Simulation summary

Crystal  Case  Theory  Remark  Shortest nitrogen–hydrogen distance, from the molecule to the surface [Å]  Shortest hydrogen–oxygen distance, from the molecule to the surface [Å]  net Bader charge of the adsorbed molecule [e]
a-SiO2 with a surface OH coverage of 4.1 per nm²  NH3 adsorbed on a full inhibitor layer of acetic acid (bound by AcOH + OH* → C2H3O2* + H2O; 3.4 per nm²), 1.45 nm² supercell  r2SCAN+rVV10  one patch of a glass that a learned potential made; the slab has a lower form  1.63  2.08  0.07